According to N12, a neutral vacancy on the Hf sublattice in H2HfSe (R3m, no. 160) (32-atom cell) (remark: doubtful) has a calculated largest Eg near the Fermi energy of 0.255 eV.
According to HSE, a neutral As vacancy in NaNiAsO4 (P-1) (42-atom cell) has a calculated largest Eg near the Fermi energy of 2.227 eV, a calculated HOMO-LUMO gap of 2.227 eV, a net spin magnetization integrated over the cell of 13 Bohr magnetons and a max. atomic spin moment ms of 1.756 Bohr magnetons.
According to mBEEF, KO8S2V (C2/m, no. 12) has a calculated largest Eg near the Fermi energy of 1.315 eV and a calculated HOMO-LUMO gap of 0.615 eV.
According to DFT-LDA, ordered AlP0.2Sb0.8 (I-4, no. 82) has a calculated largest Eg near the Fermi energy of 1.212 eV and a calculated HOMO-LUMO gap of 1.212 eV.
According to rVV10, S4Se2Zr3 (P-3m1, no. 164) has a calculated largest Eg near the Fermi energy of 0.545 eV and a calculated HOMO-LUMO gap of 0.545 eV.
According to HSE, As3Ga7P4 (Imm2, no. 44) has a calculated largest Eg near the Fermi energy of 1.965 eV and a calculated HOMO-LUMO gap of 1.965 eV.
At the r²SCAN level, In-site Cd in I5In2Tl3 (C2/m, no. 12) (1 in 6) shows a calculated largest Eg near the Fermi energy of 0.926 eV and a calculated HOMO-LUMO gap of 0.451 eV.
At the HSE level, Co3B2O6 (Pnnm) (remark: not the ground state) shows a calculated largest Eg near the Fermi energy of 3.832 eV, a calculated HOMO-LUMO gap of 3.832 eV and a max. atomic spin moment ms of 2.716 Bohr magnetons.
At the PBE0 level, a neutral Mn vacancy in SrCaMnSe3 (Cmcm) (36-atom cell) (remark: not the ground state) shows a calculated largest Eg near the Fermi energy of 2.348 eV, a net spin magnetization integrated over the cell of 23 Bohr magnetons and a max. atomic spin moment ms of 4.390 Bohr magnetons.
At the LC-ωPBE level, Al-site As in chalcopyrite AlCuS2 (1 in 8) shows a calculated largest Eg near the Fermi energy of 6.229 eV and a calculated HOMO-LUMO gap of 6.229 eV. In the lab, undoped AlCuS2 (I-42d) shows a band gap of 3.58 eV (single crystal, A exciton series limit, low temperature, exciton reflectivity).
According to optPBE-vdW, OS2Y2 (P21/c, no. 14) has a calculated largest Eg near the Fermi energy of 2.594 eV and a calculated HOMO-LUMO gap of 2.594 eV.
According to GGA-PBEsol, Fe-site Mn in FeSbSe (P21/c, no. 14) (1 in 12) has a calculated largest Eg near the Fermi energy of 0.218 eV and a calculated HOMO-LUMO gap of 0.049 eV.
At the r²SCAN level, Hg substituting for Cd (site 3 of 4) in CdZnTe2 (Cm) (12.5% Hg) shows a calculated largest Eg near the Fermi energy of 1.236 eV and a calculated HOMO-LUMO gap of 1.236 eV.
According to HSE, a neutral In interstitial in I5In4Tl (Immm, no. 71) (30-atom cell) (remark: doubtful: the cells may differ in a second way, such as a distortion that only some of them made, so their differences needn't come from the stated change) has a calculated largest Eg near the Fermi energy of 1.561 eV and a calculated HOMO-LUMO gap of 0.000 eV.
At the DD-RSH-CAM level, S substituting for Se (4-fold site) in NaSe2 (I-42d) (1 in 32) shows a calculated largest Eg near the Fermi energy of 2.541 eV and a calculated HOMO-LUMO gap of 2.541 eV.
According to HISS, Al-site Ga (site 1 of 4) in Al4As3In2Sb3 (Cm, no. 8) (4.17% Ga) has a calculated largest Eg near the Fermi energy of 1.449 eV and a calculated HOMO-LUMO gap of 1.449 eV.